DFT results

Task: estimate the PBEsol ΔSCF on r2SCAN+rVV10 geometries result for a surface Hf atom (bonded to 6 O, and to O of the adsorbate; 1.6 Å below the adsorbate-free surface's top heavy atom) beside reacted CoCp(CO)2 (turned into C7H7CoNO2 (with NH2 from the slab, on Hf)) on aminated monoclinic HfO2(001) (bridging NH2: 3.8 nm⁻², bridging OH: 3.8 nm⁻²) (adsorption density 0.95 nm⁻²) (remark: its lab check passed, but had no case like this; the surface is metastable, as it has a lower form; other products may be lower; less sure, as electrons probably drifted into a level that the hole pulls down; less sure for a transition metal in a compound).
Answer: Hf 4f7/2 binding energy shift relative to the substrate peak 0.04 eV